First-principles data

Q: What does PBE+U give for Ba3ZrTiSnO9 (Amm2)?
A: The average electron effective mass is 0.57 m_0.

Q: What does r2SCAN+rVV10 give for tetragonal FeNi3 (I4/mmm)?
A: The density of states within about 0.4 eV of the Fermi energy is 0.743 states/eV per atom, the spin polarization P close to the Fermi level is -63.05 % and the max. atomic spin moment m_s is 3.083 μ_B.
When FeNi3 (phase not stated) is measured, the ordered moment is 2.97 μB (for Fe, ordered alloy, order about 0.9 assumed, neutron diffraction).